formula	symmetry	method	remark	mixing enthalpy with respect to I4/mmm AuAg$_3$ and I4/mmm AuNa$_3$ [meV per atom]
intermetallic Au$_2$NaAg$_5$	Cmmm	r²SCAN	doubtful: the cell and its end members may not have kept one structure	-7.317